Computed values

HfC₁₂ [Fm3̄m]; PET-OMAD-S (machine-learned potential); ΔEf 2.09 eV/atom
chalcopyrite zinc tin nitride; RPA@r2SCAN; ΔEf -0.08 eV/atom
Fe₂Co₃Sn [P3̄m1]; r2SCAN (remark: doubtful: it includes the strain energy of another functional's geometry); ΔEf -0.10 eV/atom
IrSnSe₄ [P2/m]; MS0 (remark: doubtful: it includes the strain energy of another functional's geometry); ΔEf -0.29 eV/atom